Simulation summary

Formula; Space group; Method; Remark; Result; lab value
scandium chromium aluminum carbide (Sc2Cr4Al3C3); C2/m; r2SCAN; -; "ρ 4.51 g cm⁻³; cohesive energy 5.04 eV atom⁻¹; DOS at EF 0.33 per eV per atom"; -
Tl2V2Cl5F; P4/mmm; r2SCAN+U; -; calculated Eg (direct) 2.43 eV; -
lithium mercury bromide (LiHgBr3); Pnma; r2SCAN+rVV10; -; calculated VBM–CBM gap 2.55 eV; -
AgBS2; I-42d; PBE; -; "ρ 4.64 g cm⁻³; energy relative to the most stable decomposition products 64 meV per atom; cohesive energy 3.96 eV atom⁻¹"; -
CrThO3; Pnma; a study of an altermagnet's splitting in HSE06 (with r2SCAN+U's k-mesh correction); from a coarse k-mesh; HSE06-calculated average altermagnetic (AM) splitting of opposite-spin bands 0.009 eV; -
magnesium palladium bromide (MgPdBr6); R-3; r2SCAN+rVV10; -; "ρ 4.92 g cm⁻³; cohesive energy 2.61 eV atom⁻¹"; -
MoSeI; F-43m; r2SCAN+D4; -; formation energy from the elements -0.60 eV atom⁻¹; -
NdMnReO6; P312; r2SCAN+U; -; formation energy from the elements -2.44 eV atom⁻¹; -
Rb2GeTeO6; R3; AFQMC on cohesion (with the RPA's size correction); -; "cohesive energy from auxiliary-field quantum Monte Carlo 4.07 eV atom⁻¹; fraction of the cohesive energy due to electron correlation 53 %"; -
Y-Mn-Pd compound YMnPd; C2/m; r2SCAN; -; net spin moment 0.00 μB/atom; -
rock-salt LaAs; -; the RPA on formation and cohesion (on PBEsol's orbitals); from grey As; RPA formation energy -1.66 eV atom⁻¹; formation enthalpy -1.58 eV/atom (NaCl structure)
In(OH)2F; Cc; r2SCAN+rVV10; -; net spin moment 0.00 μB/atom; -
lanthanum titanium tantalum oxide (LaTiTaO6); C2/c; PBE; -; formation energy from the elements -3.17 eV atom⁻¹; -
Ni-In-Sn compound NiIn2Sn; Cmcm; r2SCAN; -; "ρ 7.89 g cm⁻³; energy relative to the most stable decomposition products 69 meV per atom; cohesive energy 3.26 eV atom⁻¹; DOS at EF 0.42 per eV per atom"; -
TiB4O8; I-42m; HSE06; -; mean atomic volume 15.4 Å³/atom; -
Li3Fe5S8; P-4; HSE06; -; Heyd–Scuseria–Ernzerhof (HSE06) energy gap Eg 1.92 eV; -